Calculated properties

## TiRhCoSn (#216), In_Sn defect, substitution level 1/8
r2SCAN results
remark: not the ground state
a-axis length: 6.214 Å
doped-site bond distance d_avg, averaged over the 8 nearest neighbours: 2.706 Å
volumetric strain based on volume per atom: -0.083 %

## Fe₂RhAu (#139), (100) facet, thickness t = 3.8 Å
AM05 results
magnetic moment: 1.71 μB per atom

## HfZr₄Se₁₀ (#12), 2D slab, 1-layer
rVV10 results
orientationally averaged effective hole mass (harmonic average): 0.181 m0

## In₃GaNAs₃ (#8), (010) facet, thickness t = 4.0 Å
PBEsol results
ionisation energy: 5.41 eV